With DFT (r2SCAN), we obtain for a substitutional Ir impurity at the Al site in ScAl7N8 in No. 8 (ordered compound, not a random alloy, Wyckoff site 2a, 4 × N at d_avg = 1.91 Å) a dNN(Ir–N) at q = -2 of 2.06 Å, a displacement of Ir from the lattice site in charge state -2 of 0.48 Å, a dNN(Ir–N) at q = -3 of 2.05 Å, a displacement of Ir from the lattice site in charge state -3 of 0.59 Å, a dNN(Ir–N) at q = -4 of 2.16 Å and a displacement of Ir from the lattice site in charge state -4 of 0.67 Å.